the Si2CGe (11-20) surface (P3m1) (6.9 Å film) was studied in PBE, where its surface energy σ equals 0.27 J m-2.
Nb (Im-3m) was studied in rSCAN (remark: doubtful), where its density of electronic states g(E) within roughly 0.4 eV on either side of the Fermi level equals 1.361 states/eV per atom.
Within r2SCAN, the PtPdSe2S2 (010) surface (P21/c) (5.6 Å film) (remark: doubtful: it includes the strain energy of another functional's geometry) is found to have a surface energy σ of 0.87 J m-2.
The (010) surface of monoclinic HfO2 (P21/c) (10.3 Å film) was studied in PBE, where its ionization potential equals 3.60 eV.
The (110) surface of rock-salt HfC (Fm-3m) (4.9 Å film) was studied in PBE, where its surface energy σ equals 3.67 J m-2. Experiment gives HfC (phase not stated) a mean surface energy of 1.825 J/m² (1773 K, multiphase equilibrium).
Within LDA, a sheet of Al2TeSe (R3m) (1 layer) (remark: doubtful) is found to have an ionization potential of 5.35 eV.
Within LAK, the neutral Li interstitial in Cd4Hg2S3Se3 (P3m1) (36-atom cell) (remark: doubtful: the moment doesn't fit the electron count, so bands are partly filled on this k-mesh) is found to have a total spin moment per cell of 0.556 μB and a largest on-site spin moment of 0.033 μB.
The (110) surface of Rh (Fm-3m) (5.3 Å film) was studied in PBE (remark: doubtful: it includes the strain energy of another functional's geometry), where its surface energy σ equals 2.53 J m-2.